Calculated properties

CaAl₂O₄ (P2₁/c) | r2SCAN meta-GGA | electronic part of the relative permittivity (ε_el) 2.81 | wavenumber of the softest optical phonon 75 cm^-1 | highest zone-centre vibrational frequency including the LO shift 934 cm^-1 | 1/ε_∞ − 1/ε_0 0.249
Sr₂MnHfO₆ (I4/m) | HSE06, on the structure from r²SCAN | electronic part of the relative permittivity (ε_el) 4.89
Sr₂Ta₂O₇ (Cmcm) | r²SCANh | electronic part of the relative permittivity (ε_el) 3.94 | lowest optical phonon frequency ω_opt(Γ) 5 cm^-1 | highest zone-centre vibrational frequency including the LO shift 894 cm^-1
MoO(PO₄) (P4/n) | HSE06, on the structure from r²SCAN+U+rVV10 | electronic part of the relative permittivity (ε_el) 3.84
hexagonal La2O3 (P-3m1) | r²SCANh | electronic part of the relative permittivity (ε_el) 4.24 | lowest optical phonon frequency ω_opt(Γ) 103 cm^-1 | highest zone-centre vibrational frequency including the LO shift 569 cm^-1; vs expt.: electronic permittivity = 4 (refractive index squared)
BaZnO2 (P3121) | HSE06 hybrid DFT | electronic part of the relative permittivity (ε_el) 3.60 | lowest optical phonon frequency ω_opt(Γ) 71 cm^-1 | highest zone-centre vibrational frequency including the LO shift 629 cm^-1
Ba₃NiO₄ (R3c) | HSE06, on the structure from r²SCAN | electronic part of the relative permittivity (ε_el) 3.92
monoclinic FePO₄ | HSE06, on the structure from r²SCAN+U | electronic part of the relative permittivity (ε_el) 3.08
Ca2Nb2O7 (Cmcm) | r²SCANh | electronic part of the relative permittivity (ε_el) 4.31 | lowest optical phonon frequency ω_opt(Γ) -159 cm^-1 | highest zone-centre vibrational frequency including the LO shift 907 cm^-1
PoO2 (Fm-3m) | r2SCAN meta-GGA | electronic part of the relative permittivity (ε_el) 7.45 | lowest optical phonon frequency ω_opt(Γ) 77 cm^-1 | highest zone-centre vibrational frequency including the LO shift 519 cm^-1
Zn₃PBr₂Cl (Pm) | HSEsol | electronic part of the relative permittivity (ε_el) 4.23 | lowest optical phonon frequency ω_opt(Γ) 48 cm^-1 | highest zone-centre vibrational frequency including the LO shift 424 cm^-1
InAsO3 (R3m) | PBE0 | electronic part of the relative permittivity (ε_el) 3.35 | lowest optical phonon frequency ω_opt(Γ) 150 cm^-1 | highest zone-centre vibrational frequency including the LO shift 777 cm^-1
Mg₃CdS₄ (R-3m) | HSEsol | electronic part of the relative permittivity (ε_el) 5.52 | lowest optical phonon frequency ω_opt(Γ) 84 cm^-1 | highest zone-centre vibrational frequency including the LO shift 398 cm^-1
Sc₂SnO₅ (Amm2) | r2SCAN meta-GGA | electronic part of the relative permittivity (ε_el) 3.87 | lowest optical phonon frequency ω_opt(Γ) 108 cm^-1 | highest zone-centre vibrational frequency including the LO shift 814 cm^-1 | mean wavenumber of the polar vibrational modes 346 cm^-1
BaMg₂Se₃ (Cmcm) | r2SCAN meta-GGA | electronic part of the relative permittivity (ε_el) 5.34
Li₁₁TiAs₅ (Cm) | r2SCAN meta-GGA | electronic part of the relative permittivity (ε_el) 8.24 | lowest optical phonon frequency ω_opt(Γ) 45 cm^-1 | highest zone-centre vibrational frequency including the LO shift 488 cm^-1 | mean wavenumber of the polar vibrational modes 65 cm^-1
MgZn₂P₂ (P-3m1) | r2SCAN meta-GGA | electronic part of the relative permittivity (ε_el) 10.60 | lowest optical phonon frequency ω_opt(Γ) 99 cm^-1 | highest zone-centre vibrational frequency including the LO shift 344 cm^-1 | mean wavenumber of the polar vibrational modes 194 cm^-1
Nd₃FeO₆ (Cmc2₁) | HSE06, on the structure from r²SCAN | electronic part of the relative permittivity (ε_el) 4.02
delafossite CuTaN₂ | r2SCAN meta-GGA | electronic part of the relative permittivity (ε_el) 13.37 | lowest optical phonon frequency ω_opt(Γ) 66 cm^-1 | highest zone-centre vibrational frequency including the LO shift 794 cm^-1 | mean wavenumber of the polar vibrational modes 89 cm^-1
BaErAl₃SiO₃N₄ (P6₃mc) | r²SCANh | electronic part of the relative permittivity (ε_el) 4.02 | lowest optical phonon frequency ω_opt(Γ) 82 cm^-1 | highest zone-centre vibrational frequency including the LO shift 955 cm^-1
Cu2NiSiO5 (C2/m) | HSE06, on the structure from r²SCAN+U | electronic part of the relative permittivity (ε_el) 3.63
NdBiO₂Cl₂ (P4mm) | r²SCANh | electronic part of the relative permittivity (ε_el) 4.64 | lowest optical phonon frequency ω_opt(Γ) 75 cm^-1 | highest zone-centre vibrational frequency including the LO shift 550 cm^-1
ZrVO₄ (P2/c) | HSE06, on the structure from r²SCAN | electronic part of the relative permittivity (ε_el) 5.53
Li₂CdTiO₄ (I-42m) | r²SCANh | electronic part of the relative permittivity (ε_el) 3.49 | lowest optical phonon frequency ω_opt(Γ) 125 cm^-1 | highest zone-centre vibrational frequency including the LO shift 837 cm^-1
Cd3BeS4 (I-42m) | r2SCAN meta-GGA | electronic part of the relative permittivity (ε_el) 5.43 | lowest optical phonon frequency ω_opt(Γ) 63 cm^-1 | highest zone-centre vibrational frequency including the LO shift 518 cm^-1 | mean wavenumber of the polar vibrational modes 201 cm^-1
Y₂MoO₆ (C2/c) | r²SCAN+U | electronic part of the relative permittivity (ε_el) 4.41
KCuZnTe₂ (I-4m2) | r2SCAN meta-GGA | electronic part of the relative permittivity (ε_el) 6.67
Li₂GeTe₃ (Cmc2₁) | HSEsol | electronic part of the relative permittivity (ε_el) 6.45 | lowest optical phonon frequency ω_opt(Γ) 29 cm^-1 | highest zone-centre vibrational frequency including the LO shift 354 cm^-1
Zn2InPN4 (Pmn21) | r2SCAN meta-GGA | electronic part of the relative permittivity (ε_el) 5.42 | lowest optical phonon frequency ω_opt(Γ) 113 cm^-1 | highest zone-centre vibrational frequency including the LO shift 962 cm^-1 | mean wavenumber of the polar vibrational modes 383 cm^-1
SnV4O12 (P-1) | r2SCAN meta-GGA | electronic part of the relative permittivity (ε_el) 4.24 | lowest optical phonon frequency ω_opt(Γ) 97 cm^-1 | highest zone-centre vibrational frequency including the LO shift 1096 cm^-1
Sr₂Hf₃O₈ (C2/m) | PBE0 | electronic part of the relative permittivity (ε_el) 3.35 | lowest optical phonon frequency ω_opt(Γ) 91 cm^-1 | highest zone-centre vibrational frequency including the LO shift 668 cm^-1
SrSmCoO₄ (I4mm) | r²SCAN+U | electronic part of the relative permittivity (ε_el) 5.38 | lowest optical phonon frequency ω_opt(Γ) 114 cm^-1 | highest zone-centre vibrational frequency including the LO shift 737 cm^-1 | ω_min of the polar optical modes 114 cm^-1 | birefringence Δn at zero frequency 0.758